Formula	System	Method	Remark	Result
amorphous In-Ga-Zn oxide (In:Ga:Zn = 1:1:4)	O atom (neighbours Ga at 1.79 Å (which has 4 O), Zn at 1.93 Å (4 O), Zn at 1.94 Å (4 O); 3.59 Å from the defect) at an O vacancy (charge +2; the missing O was bonded to 1 In, 1 Ga and 2 Zn; nearest metals Ga at 2.0 Å, Zn at 2.1 Å, Zn at 2.6 Å, In at 2.7 Å and Zn at 3.2 Å)	r2SCAN meta-GGA	such values missed their lab check; a learned potential made the glass; includes a lasting rearrangement of the glass	quadrupole coupling C_Q of ¹⁷O 4.96 MHz; field-gradient asymmetry η 0.58
Si(OEt)4 adsorbed on TiN(111), with a full layer of NH in the places of the next N	coverage 0.68 per nm², intact	r2SCAN+rVV10	not checked against measurements; an idealized termination	adsorption energy (negative if bound) -0.86 eV